Computed values

Compound  Space group  System  Theory  Remark  Result
α-Al2O3  R-3c  Ag on Al's site, net spin 1 μB at charge -1 and 0 μB at charge -2  DD-r2SCAN  such values missed their lab check  Franck–Condon relaxation energy in charge state -1 after a vertical transition from charge state -2 1.54 eV; S (q = -1, from the q = -2 geometry) 44; energy of the effective phonon mode at charge -1, 1D configuration coordinate for the -1/-2 transition 28 meV; Franck–Condon relaxation energy in charge state -2 after a vertical transition from charge state -1 1.64 eV; S (q = -2, from the q = -1 geometry) 53; energy of the effective phonon mode at charge -2, 1D configuration coordinate for the -1/-2 transition 25 meV
diamond cubic Si  Fd-3m  Zn on Si's site next to interstitial Cr, charge 0, spin 2, about Cs symmetry, nucleus: Si with 3 Si at 2.34 to 2.38 Å, 1 Zn at 2.43 Å and 1 Cr at 2.70 Å, 2.7 Å from the atom with the most spin  HSE06 hybrid DFT  the isotropic part lacks core polarization  isotropic part of the ²⁹Si hyperfine tensor -1.72 MHz; axial spin-dipolar term b of the ²⁹Si A-tensor (A∥ = a_iso + 2b) -2.14 MHz
O interstitial defect near the Al2O3–GaN(0001) interface  -  0.1 Å into the amorphous Al2O3 from interface 2, the N face, (000-1), of GaN against Al2O3, bonded to 3 Al at charge 0, bonded to 3 Al at charge -2  TASK  one site in one model; shallow levels aren't counted; includes a wider rearrangement of the stack; the defect moves or rebonds away from this site; its depth differs with its charge  thermodynamically stable charge state for E_F at the GaN valence band maximum 0.00 e; stable charge state for the Fermi level at the GaN conduction band minimum -2 e
zinc blende AlN with Li on 4.17% of the cation sites and Ta on 4.17% of the cation sites  -  stress-free, one quasi-random Al44Li2Ta2N48 cell  DFT-LDA  not checked against measurements  lattice parameter a 4.368 angstrom
Ga vacancy with added 2 H near the interface of Al2O3 on As-terminated In0.5Ga0.5As(001)  -  5.4 Å into the In0.5Ga0.5As from interface 1, the upper As-terminated (001) face of In0.5Ga0.5As against Al2O3  HSE06 hybrid DFT  one site in one model; this method missed its lab check  isotropic hyperfine coupling constant A_iso of the 75As nucleus with the most spin density, charge state 0 314.3 MHz
surface reaction CH3N(CH3)CHC(CH3)O* → N(CH3)2* + CH3C(CH)O* on η2 CuAl(001) (Al/Cu termination, b < c < a setting)  -  -  RPBE//rev-vdW-DF2  -  activation energy from the adsorbed reactant 0.56 eV
gaseous Zn(NHMe)  -  name: (methylamido)zinc  binary-encounter-Bethe (BEB) theory on G0W0 levels//ωB97X-D3(BJ)  not checked against measurements  ⟨σ_ion v⟩ for Maxwellian electrons at kT_e = 2 eV 5.8e-16 m³/s; ⟨σ_ion v⟩ for Maxwellian electrons at kT_e = 3 eV 3.3e-15 m³/s; ⟨σ_ion v⟩ for Maxwellian electrons at kT_e = 5 eV 1.6e-14 m³/s; ⟨σ_ion v⟩ for Maxwellian electrons at kT_e = 10 eV 7e-14 m³/s
Zn2SnO4  P4122  interstitial Cu  r2SCAN with HSE06 band edges  a lower state may be missing; the carriers may be the host's own; a charge may not be stable  highest stable charge state 3 e
monoclinic HfO2  P21/c  S on O's site next to a vacancy of O, on the O site with 3 Hf neighbours at a mean 2.08 Å and the O site with 3 Hf neighbours at a mean 2.08 Å, net spin 1 μB at charge +1 and 0 μB at charge 0, in a metastable form at charge 0  HSE06 hybrid DFT  the host also self-traps holes; such energies were too low in their lab check  vertical photoluminescence energy for hole capture at charge 0 3.54 eV; optical ionization energy (vertical) for hole detrapping from charge +1 5.33 eV
AlN(10-10) with OH singly capping each uppermost Al and H singly capping each uppermost N, at an adsorbed HF loading of 8.6 per nm²  -  removal of one surface atom as AlF3(g), 0.93 nm² cell  RPBE//r2SCAN+rVV10  not checked against measurements; a rebuilt layer, which a real surface needn't reach; an upper bound; the starting surface has a lower form  ΔE_removal at the most favorable site found, with any ligands drawn from the surface 2.33 eV
an O vacancy near the interface of amorphous Al2O3 on ZnO(11-20)  -  2.4 Å into the ZnO from interface 2, at a site bonded to 4 Zn  HSE06 hybrid DFT  one site in one model; a metastable level; not converged with the cell's size; this method missed its lab check  defect transition level above the valence band of ZnO for charge +1 → +2, without lattice relaxation after the transition 0.82 eV; E_relax after vertical transition (+1 → +2) 1.34 eV; 1D configuration coordinate offset ΔQ, charge states +2/+1 6.2 amu^½ Å
HfSiO4  I41/amd  point defect Ni_Hf, charge 0, spin 1, about C1 symmetry, nucleus: O with 1 Si at 1.61 Å, 1 Ni at 2.05 Å and 1 Hf at 2.21 Å, 2.05 Å from the atom with the most spin  PBEsol on HSE06 geometries  -  ¹⁷O hyperfine coupling (A_xx + A_yy + A_zz)/3 -28.2 MHz; ¹⁷O dipolar hyperfine coupling T (A∥ = a_iso + 2T) -4.98 MHz; electric quadrupole interaction constant eQV_zz/h of O-17 3.32 MHz; spin-up minus spin-down electron count in the atom's Voronoi cell 0.053 electrons
aqueous TaO(OH)2-OTaO(OH)2 + OH⁻ reaction (Ta–O cleavage, Ta2O5 cluster model)  -  1 further explicit water, etchant at 1 mol/L, hydrolysis  ωB97M-V/SMD//B3LYP-D4  this method missed its lab check; includes the metal's uptake of water; the metal may hold too few waters; with so few waters the separated reactants lie too high, so the etchant seems too reactive; forms with a further bridge, which can be much lower, were left out  electronic energy change on forming the reactant complex from the isolated reactants -186.9 kJ mol⁻¹; E_el(TS) − ΣE_el(isolated reactants) for Ta–O cleavage -140.7 kJ mol⁻¹; electronic energy of the post-reaction complex with respect to the separated reactants -140.5 kJ mol⁻¹
wurtzite GaN co-doped with Be (8.33% of cation sites) and Sn (8.33% of cation sites)  -  stress-free, one quasi-random Ga40Be4Sn4N48 cell, lowest unconstrained path found for polarization reversal in 48 formula units  r2SCAN+rVV10  -  saddle-point volume per cation site 23.12 Å³; axial ratio c/a of the saddle-point configuration 1.641; calculated energy band gap (at the transition state) 1.81 eV
gallium zinc oxide (amorphous, 1 Ga per 5 Zn)  -  Ga atom (bonded to 4 O; 3.43 Å from the defect) (the lower in coupling of 2 such) at interstitial H (charge -1; as a hydroxyl; nearest metals Ga at 2.3 Å, Zn at 2.6 Å, Zn at 2.7 Å, Ga at 2.7 Å and Ga at 3.4 Å)  HSE06 on r2SCAN geometries  such values missed their lab check; a learned potential made the glass; metals trap two of the electrons, and in HSE06 such forms are almost never as stable as charge +1; the sign means little, as η is near 1  quadrupole interaction constant C_Q of the ⁷¹Ga nucleus 11.8 MHz
6-fold site of α-AlF3(01-12)  -  reaction Al* + F* + CH4(g) → Al(CH3)* + HF(g) at a top Al atom (originally bonded to 6 F), 1.92 nm² cell  rev-vdW-DF2//r2SCAN+rVV10  not checked against measurements  reaction energy of the ligand's uptake 2.01 eV